Calculated properties

Crystal, Case, Functional, Remark, Result
H loss from adsorbed Mo(NH3)F5 to give Mo(NH2)F5* and H* on β-Mo2N(001) with Mo/N termination, -, rev-vdW-DF2, -, stretched N-H bond length in the TS geometry (bond breaking) 1.63 Å; modulus of the imaginary harmonic frequency of the transition structure on a rigid slab 1040 1/cm; Bader charge on the adsorbate in the transition state (net) -1.51 e; zero-point energy contribution to the forward activation barrier -0.28 eV
reaction Ti(N(CH3)2)(NH)* → Ti(HN(CH3)2)N* on N/Ti-terminated TiN(100), -, rev-vdW-DF2, -, stretched N-H bond length in the TS geometry (bond breaking) 1.33 Å; N-H bond length in the transition state (forming bond) 1.40 Å; modulus of the imaginary harmonic frequency of the transition structure on a rigid slab 1497 1/cm; Bader charge on the adsorbate in the transition state (net) -0.12 e; zero-point energy contribution to the forward activation barrier -0.08 eV
dissociation of CH2NH* into CH2N* and H* on Si-terminated hexagonal MoSi2(10-11), -, rev-vdW-DF2, -, stretched N-H bond length in the TS geometry (bond breaking) 1.56 Å; modulus of the imaginary harmonic frequency of the transition structure on a rigid slab 1330 1/cm; Bader charge on the adsorbate in the transition state (net) -1.08 e; zero-point energy contribution to the forward activation barrier -0.25 eV
the reaction NH3* + F* → NH2* + HF* on Al-terminated Al3Ta(110), -, rev-vdW-DF2, -, stretched N-H bond length in the TS geometry (bond breaking) 1.84 Å; H-F bond length in the transition state (forming bond) 0.98 Å; modulus of the imaginary harmonic frequency of the transition structure on a rigid slab 167 1/cm; Bader charge on the adsorbate in the transition state (net) -0.89 e; zero-point energy contribution to the forward activation barrier -0.07 eV
dissociation of adsorbed HN(CH3)2 into N(CH3)2* and H* on Si-terminated t-WSi2(112) (tetragonal), -, rev-vdW-DF2, -, stretched N-H bond length in the TS geometry (bond breaking) 1.53 Å; modulus of the imaginary harmonic frequency of the transition structure on a rigid slab 1091 1/cm; Bader charge on the adsorbate in the transition state (net) -0.63 e; zero-point energy contribution to the forward activation barrier -0.23 eV
the reaction Hf(N(CH3)2)(NH)* → Hf(HN(CH3)2)N* on Hf/N-terminated HfN(100), -, rev-vdW-DF2, the program warned about an electronic state, stretched N-H bond length in the TS geometry (bond breaking) 1.34 Å; N-H bond length in the transition state (forming bond) 1.36 Å; modulus of the imaginary harmonic frequency of the transition structure on a rigid slab 1460 1/cm; Bader charge on the adsorbate in the transition state (net) -0.44 e; zero-point energy contribution to the forward activation barrier -0.07 eV
reaction NH* + O* → OH* + N* on Ni/Si-terminated NiSi(010) (axes b < a < c), -, rev-vdW-DF2, -, stretched N-H bond length in the TS geometry (bond breaking) 1.35 Å; H-O bond length in the transition state (forming bond) 1.24 Å; modulus of the imaginary harmonic frequency of the transition structure on a rigid slab 1483 1/cm; Bader charge on the adsorbate in the transition state (net) -2.78 e; zero-point energy contribution to the forward activation barrier -0.14 eV
the reaction NH2* + O* → NH* + OH* on Si-terminated C49-TiSi2(021) (axes a < c < b), -, rev-vdW-DF2, -, stretched N-H bond length in the TS geometry (bond breaking) 1.50 Å; H-O bond length in the transition state (forming bond) 1.13 Å; modulus of the imaginary harmonic frequency of the transition structure on a rigid slab 579 1/cm; Bader charge on the adsorbate in the transition state (net) -2.10 e; zero-point energy contribution to the forward activation barrier -0.13 eV
NH3* → NH2* + H* on Mo(110) precovered with 5.3 Cl/nm², slab cell with a surface area of 1.12 nm², rev-vdW-DF2, "the layer rearranges into a higher form than its reference, and a lower one may exist", stretched N-H bond length in the TS geometry (bond breaking) 1.35 Å; modulus of the imaginary harmonic frequency of the transition structure on a rigid slab 1301 1/cm; Bader charge on the adsorbate in the transition state (net) -0.28 e; zero-point energy contribution to the forward activation barrier -0.19 eV